Computed values

[HSE12] MnPt3Ga2 in P-3m1 (remark: not the ground state): density of states within about 0.2 eV of the Fermi energy = 0.272 states/eV per atom, spin polarisation near the Fermi level = -1.00 %, maximum local spin moment = 4.493 μ_B
[HSE06] Ba2PtAu in Amm2, at p = 6 GPa: density of states within about 0.2 eV of the Fermi energy = 0.504 states/eV per atom, mean carrier speed at the Fermi energy = 5.459 10⁵ m/s
[r2SCAN] MnPtNi4 in Cmmm, +1.5% uniaxial strain along [100], other dimensions held: density of states within about 0.2 eV of the Fermi energy = 0.734 states/eV per atom, spin polarisation near the Fermi level = -50.77 %, maximum local spin moment = 3.839 μ_B, energy difference ΔE with respect to the unstrained lattice = 2.263 meV per atom, σ (uniaxial, tension positive) = 4.011 GPa
[PBEsol] ScTi2B6 in P6/mmm, lattice parameters set to ScV2B6 values: density of states within about 0.2 eV of the Fermi energy = 0.177 states/eV per atom
[MGGAC] AgGaSSe in R3m: density of states within about 0.2 eV of the Fermi energy = 0.472 states/eV per atom
[PBEsol] ZrPtAg in I4mm: density of states within about 0.2 eV of the Fermi energy = 0.406 states/eV per atom, mean carrier speed at the Fermi energy = 5.043 10⁵ m/s, shear modulus (VRH average) = 60.79 GPa, Hill-averaged Young's modulus = 162.3 GPa, elastic stiffness coefficient c11 = 211.7 GPa, elastic stiffness coefficient c12 = 168.1 GPa
[r2SCAN] Ca2Ag3Au in R-3m: density of states within about 0.2 eV of the Fermi energy = 0.556 states/eV per atom
[r2SCAN] HfSnSe4 in C2/m: density of states within about 0.2 eV of the Fermi energy = 0.160 states/eV per atom
[optB88-vdW] Hf4C2AsTe in P-6m2: density of states within about 0.2 eV of the Fermi energy = 0.313 states/eV per atom
[HISS+SOC] HfMoS2Te2 in P3m1: density of states within about 0.2 eV of the Fermi energy = 0.169 states/eV per atom
[PBEsol] HfAgGa2 in P4/mmm: density of states within about 0.2 eV of the Fermi energy = 0.320 states/eV per atom, mean carrier speed at the Fermi energy = 7.143 10⁵ m/s
[rVV10] Pt3SeS3Te2 in P3m1, biaxial ε∥ = +1.2%, (0001) plane: density of states within about 0.2 eV of the Fermi energy = 0.423 states/eV per atom, energy difference ΔE with respect to the unstrained lattice = 2.999 meV per atom, mean in-plane stress (negative in compression) = 1.819 GPa